Computed values

| formula | symmetry | theory | bulk modulus [GPa] |
|---|---|---|---|
| SrIrGaO6 | P312 | PET-OMat-S (machine-learned potential) | 86 |
| AcCsTe2 | P6_3/mmc | r²SCAN | 24 |